r2SCAN gives Bi migration by the interstitial mechanism in Ta4N5 (space group I4/m) (remark: not checked against measurements; a lower path may be missing) a migration barrier (along [001]) of 4.86 eV, a upper bound on the migration barrier (in all three dimensions) of 5.01 eV, a solution energy at the highest saddle (against bulk Bi) of 12.75 eV and a migration barrier as a true interstitial, never resting on a host atom's site of 4.40 eV.
PBEsol on r2SCAN geometries predicts that Ir migration by the vacancy mechanism in VN (space group P-6m2) (on N's site, paired with a vacancy of N) (remark: not checked against measurements; an upper bound; activation energies built on it missed their lab check) has a migration barrier (in all three dimensions) of 3.88 eV and a top of the highest hop in which the guest moves (above the lowest guest-vacancy pair) of 1.20 eV.
RPBE predicts that diffusion of the pair of substitutional P and a vacancy on Al sites along the Σ3 (112)[1-10] symmetric tilt grain boundary in L12 Al3Sc (remark: not checked against measurements) has a migration barrier (along [1-10]) of 1.26 eV, a migration barrier (along [11-1]) of 1.48 eV, a migration barrier in the easiest direction minus the bulk's of 0.18 eV and a migration barrier in the easiest direction minus the bulk's, plus the segregation energy of -1.11 eV.
RPBE gives diffusion of the pair of substitutional W and a vacancy on Si sites along the (112)[1-10] symmetric tilt grain boundary in C11b MoSi2 (remark: not checked against measurements; the defect's lowest form includes an antisite, and might come apart) a migration barrier (along [1-10]) of 2.55 eV, a migration barrier (along [11-1]) of 3.50 eV, a migration barrier in the easiest direction minus the bulk's of 1.51 eV and a migration barrier in the easiest direction minus the bulk's, plus the segregation energy of -0.92 eV.